DFT results

When the surface reaction Ir(acac)(CO)(ads) → Ir(CO)(ads) + acac(ads) on Ir(100) (acac: acetylacetonate) is calculated with optB88-vdW//rev-vdW-DF2 (remark: the same calculation in rev-vdW-DF2 missed its lab check; the saddle is mainly another motion than the bond's breaking), the activation barrier from the adsorbed reactant is 0.60 eV.
We ran rev-vdW-DF2 on the reaction Rh(acac)(CO)2* → Rh(CH3C(O)CHC(CH2)O)(CO)2* + H* on Rh(211) precovered with 11.2 H per nm² (1.78 nm² cell, acac: acetylacetonate) (remark: this method missed its lab check on clean surfaces' barriers; the barrier may be too high, as the path starts above the reactants' lowest state) and found that its activation barrier from the adsorbed reactant is 0.82 eV, its energy of the transition state relative to the gas-phase reactant is -2.20 eV and its energy of the transition state less that on the clean surface, both relative to the gas is 1.40 eV.
When the reaction Ru(C2H4)Cl3* → RuCl3* + C2H4* on Al/Ru-terminated RuAl(110) is calculated with optB88-vdW//rev-vdW-DF2 (remark: the same calculation in rev-vdW-DF2 missed its lab check; the top lies below the separated reactants or products), the activation barrier from the adsorbed reactant is 0.17 eV.
We ran rev-vdW-DF2 on the reaction HCHO* → HCO* + H* on Si/Ti-terminated C54-TiSi2(131) (axes a < b < c) (remark: this method missed its lab check) and found that its activation barrier from the adsorbed reactant is 0.78 eV and its energy of the transition state relative to the gas-phase reactant is -1.52 eV.